Simulation summary

- BrCa4IP2 [P2/m]: DFT (r2SCAN) (remark: doubtful) effective mass of electrons 0.47 m_e
- Be2CdMgSe4 [I-4]: DFT (PBEsol) effective mass of electrons 0.19 m_e
- Ga2S5 [C2/m]: HSE06+D3(BJ) effective mass of electrons 0.32 m_e
- AsGa4PSb2 [I-4]: r²SCAN+D3(BJ) effective mass of electrons 0.05 m_e
- rock salt BrNa, [110] axis strained uniaxially by -1%: rSCAN effective mass of electrons 0.32 m_e
- Au2CdSSe2SiTe [Cm]: DFT (r2SCAN) effective mass of electrons 0.60 m_e
- K2O5P2S [Imm2]: mTASK effective mass of electrons 2.20 m_e
- HfInLiPt [F-43m]: LAK effective mass of electrons 1.10 m_e
- RbRhTe2 [P-3m1]: TASK effective mass of electrons 0.34 m_e
- As2Pd [C2/c]: DFT-LDA (remark: doubtful: the gap is so narrow that the bands may be inverted) effective mass of electrons 0.10 m_e
- CaLi2Se2SnTe2 [Fmm2]: TM effective mass of electrons 1.28 m_e
- AgKRbSb [Ama2]: HLE17 effective mass of electrons 0.28 m_e
- LiLuTe2 [P3m1]: DFT (PBEsol) effective mass of electrons 0.50 m_e
- Na3TaSSe3 [R3m]: DFT (PBEsol) effective mass of electrons 2.13 m_e
- BaZnAsI [R-3m]: r²SCAN+D3(BJ) effective mass of electrons 0.16 m_e
- HgMg5O6 [P2/m]: mBJ effective mass of electrons 0.46 m_e